Simulation summary

compound & space group & system & theory & formation energy [eV per atom] & experimental value \\
\hline
ZnGaSi$_2$P$_4$ & C2 & - & r2SCAN+rVV10 & -0.3 & - \\
CuHfTaTe5 & C2/m & - & r2SCAN+rVV10 & -0.5 & - \\
Bi2ZnFeTe5 & P-3m1 & - & r2SCAN+rVV10 & -0.2 & - \\
Au$_3$SbS$_3$ & R3c & - & r2SCAN+rVV10 & -0.2 & - \\
Sr$_4$TaP & P-3m1 & - & r2SCAN & -0.5 & - \\
TiNbMn3Fe & P63mc & - & r2SCAN & -0.1 & - \\
ZnIn$_2$GeN$_4$ & Pc & - & r2SCAN & -0.2 & - \\
CuIr$_2$O$_5$ & P2/m & spin polarisation off & r2SCAN & -0.8 & - \\
Ti$_3$B & Cmcm & - & r2SCAN & -0.3 & - \\
PtInSi$_2$ & P1 & - & r2SCAN & -0.3 & - \\
Hf$_3$Si & I-4 & - & r2SCAN & -0.5 & - \\
Ti$_2$MnFeRuCu & P4/nmm & - & r2SCAN & -0.3 & - \\
KV$_3$Te$_3$ & P-1 & - & r2SCAN+rVV10 & -0.7 & - \\
NiTeO$_3$ & R-3 & - & r2SCAN+U & -1.2 & - \\
calcite-type SrCO$_3$ & - & - & r2SCAN+U & -2.5 & SrCO3 (strontianite, Pnma): formation enthalpy = -1225.8 kJ/mol (298 K) \\
TiV$_4$W$_3$ & P-4m2 & - & r2SCAN & 0.0 & - \\
TaNb$_2$O$_5$ & R-3 & - & r2SCAN & -2.7 & - \\
Cu$_2$TiO$_3$(SeO$_3$) & P-1 & - & r2SCAN+rVV10 & -1.5 & - \\
CrTiO4 & I41/a & - & r2SCAN+U & -2.6 & - \\
YAlAs$_2$ & I4$_1$/amd & - & r2SCAN+rVV10 & -0.9 & - \\
RuSnNi$_{2}$O$_{6}$ & R3, no. 146 & - & r2SCAN+U+rVV10 & -1.4 & - \\
Bi$_2$CoTe$_5$ & P-3m1 & - & r2SCAN+rVV10 & -0.1 & - \\
ZrAu$_2$AsP & P3m1 & - & r2SCAN+rVV10 & -0.4 & - \\
SrGePN$_3$ & C2 & - & r2SCAN & -0.8 & - \\